First-principles data

| compound | space group | case | functional | result |
|---|---|---|---|---|
| triclinic calcium platinum antimonide CaPt5Sb | P-1 | neutral Pt vacancy (12-fold site), supercell size: 42 atoms, reference: pure elements | MACE-MPA-0 (machine-learned potential) | defect formation enthalpy ΔHf 0.61 eV |
| triclinic hafnium niobium tungsten carbide Hf4NbW3C6 | P1 | - | PET-OMAD-S (machine-learned potential) | GH 126.9 GPa; isotropic Young's modulus in the Voigt–Reuss–Hill (VRH) scheme 318.6 GPa; highest Gamma-point phonon wavenumber of the calculated cell 718.2 cm^-1; alloy formation enthalpy from the C2/m parent compounds Hf2W2C3 and Hf2Nb2C3 -2.857 meV per atom; νH 0.255; polycrystalline longitudinal elastic wave velocity vl 5.367 km s⁻¹ |
| orthorhombic strontium zinc gallium germanide Sr2Zn4Ga3Ge | C222 | - | r²SCAN+SOC | density of states N(E) averaged over approximately EF ± 0.4 eV 0.336 states/eV per atom |
| trigonal calcium lanthanum iron oxide Ca2LaFe3O9 | P-3m1 | - | r²SCAN | volume 11.0 A^3/atom |
| monoclinic Ta-Ni-Rh compound Ta2NiRh3 | C2 | - | LDA | calculated energy gap 0.00 eV |
| tetragonal magnesium cadmium zinc selenide MgCd6ZnSe8 | I-4m2 | S at the Se position (next to 3 Cd and 1 Mg), on 1 of 16 sublattice sites | HSE06 | calculated widest band gap in the vicinity of the Fermi level 1.794 eV; calculated energy separation between the highest filled and lowest empty states 1.794 eV |
| monoclinic NbMoHfTiO8 | P2 | - | r²SCAN | heat of formation -3.01 eV per atom |
| orthorhombic V-W-Mn compound V3WMn4 | Pmmm | - | WC | calculated energy gap 0.00 eV |